Simulation summary

* Si on Ga's site with added H near the interface of Al2O3 on cation-terminated In0.5Ga0.5As(001), 3.7 Å into the In0.5Ga0.5As from interface 1, the upper cation-terminated (001) face of In0.5Ga0.5As against Al2O3: r²SCAN (remark: one site in one model; not checked against measurements) energy gain on capture of a free H atom (positive if bound) without change of the charge state +1 1.06 eV
* zinc-blende GaAs in F-43m, no. 216, scandium substitutional on gallium neighboring a gallium monovacancy (Sc_Ga–V_Ga), in the lowest form on its migration path: HSE06 (remark: a rival form or path lies close; the same calculation in r2SCAN missed its lab check) Ω_rel for q = -3 with E_F at the valence-band maximum -3.0 Å^3, defect relaxation volume in charge state -3 at E_F = E_CBM -59.2 Å^3
* polar orthorhombic HfO2 in Pca2_1, no. 29, nitrogen substitutional on oxygen neighboring a tantalum substitutional on hafnium (N_O–Ta_Hf), charge 0, at a 4-fold site of O, C1 symmetry, atom: the defect's N, with 1 Ta, 3 Hf and 4 O as neighbours: r²SCAN single-atom spring constant k_max along the stiffest direction with all other atoms clamped 26.3 eV/Å², on-site force constant along the intermediate principal axis (all other atoms fixed) 20.2 eV/Å², self-force constant along the softest principal axis with the rest of the lattice frozen 14.5 eV/Å²
* Si0.5Ge0.5(100)-(2×1), with one H on each dimer atom, etch step (*GeH)(*Si)2SiH + H2O2(g) → (*GeH)(*Si)SiH(OH) + *Si(OH) (H2O2 breaking the Si-Si back bond), at the Si that starts bonded to H at 1.49, Si at 2.35, Si at 2.36 and Ge at 2.46 Å, whose 2.36 Å bond breaks, 1.22 nm² cell: r2SCAN+rVV10 (remark: its k-points omit Γ, so the gap may be too wide; one random arrangement of the alloy) E_HOMO − E_vac of the slab before reaction -5.06 eV, lowest unoccupied level of the slab relative to the vacuum level before reaction -3.38 eV, vacuum-referenced energy of the slab's highest occupied state after reaction and desorption of any volatile product -4.79 eV, vacuum-aligned lowest unoccupied level of the product slab, free of gaseous products -3.04 eV
* unfunctionalized NiAl(110), ordered monolayer of the carboxylic acid C12H22O2 (R-COOH → RCOO* + ½ H2, R = undec-10-enyl), 4.33 molecules per nm², 1 per cell: BEEF-vdW on rev-vdW-DF2 geometries (remark: not checked against measurements) energy of reaction per attached molecule starting from the unfunctionalised substrate and the gas (negative if downhill) -2.12 eV, Φ_bare 4.93 eV
* short-circuited W(110)/Hf0.5Zr0.5O2(001)/W(110) capacitor with a polar Pca2_1 film, 8 cation planes thick, ordered alloy, bcc W strained to fit the film, abrupt single-domain model, polarization counted from cubic fluorite, polarized from bottom to top, with one added O atom between cation planes 2 and 3 from the bottom, one per 79 Å², neutral cell, planes counted from the interface that the polarization points away from: r2SCAN+rVV10 (remark: not checked against measurements; the added atom left the layer that it was put in) layer-projected DOS at the Fermi energy, cation layer 1 0.078 per eV per cation, layer-projected DOS at the Fermi energy, cation layer 2 0.0040 per eV per cation, layer-projected DOS at the Fermi energy, cation layer 3 0.00020 per eV per cation, layer-projected DOS at the Fermi energy, cation layer 4 2e-05 per eV per cation, layer-projected DOS at the Fermi energy, cation layer 5 5.2e-05 per eV per cation, layer-projected DOS at the Fermi energy, cation layer 6 0.00062 per eV per cation
* gallium zinc oxide (amorphous, 2 Ga per 1 Zn), Ga atom (bonded to 5 O; 2.39 Å from the defect) at interstitial H (charge -1; as a hydroxyl; nearest metals Ga at 2.4 Å, Ga at 2.4 Å, Ga at 2.7 Å, Zn at 2.8 Å and Ga at 3.1 Å): HSE06 on r2SCAN geometries (remark: such values missed their lab check; a learned potential made the glass; metals trap two of the electrons; includes a lasting rearrangement of the glass) NQCC C_Q for Ga-71 -20.4 MHz
* GaSb in F-43m, interstitial Cu at the Ga core of the 90° Shockley partial, Burgers vector 1/6⟨112⟩, line along ⟨110⟩, glide plane (111), core structure: glide set, with the double-period reconstruction, one defect per 17.3 Å of line: HSE06 on r2SCAN geometries (remark: the same calculation in r2SCAN missed its lab check in Si; includes the potential of a charged line, which depends on the cell; an electronic state is unsure) defect–dislocation binding energy for q = +1, positive for attraction 0.73 eV